Simulation summary

- Ta2 Ti1 W5 in #139: PET-OMat-S (machine-learned potential) C44 61.24 GPa, isotropic Poisson ratio (VRH) 0.371, longitudinal wave velocity of the polycrystalline aggregate 4.425 km s⁻¹, S-wave velocity of the polycrystalline material 2.002 km s⁻¹, Debye temperature from elastic wave velocities 263.6 K
- Pt1 Ta1 in #63: DFT-PBEsol D(E) averaged from about 0.2 eV below to about 0.2 eV above EF 0.896 states/eV per atom, avg. Fermi velocity vF 3.579 10⁵ m/s
- Pd1 Sr2 in #139: DFT (r2SCAN) (remark: doubtful) D(E) averaged from about 0.2 eV below to about 0.2 eV above EF 0.571 states/eV per atom, avg. Fermi velocity vF 4.206 10⁵ m/s
- Ga1 In3 P2 Sb2 in #160: DFT-PBEsol calculated E_gap 0.00 eV